Computed values

As2 Ge2 Te5 (P$\bar{3}$m1) (+1.5% [0001] uniaxial strain, lateral dimensions fixed) was studied in B3LYP, where its computed smallest direct gap equals 1.144 eV.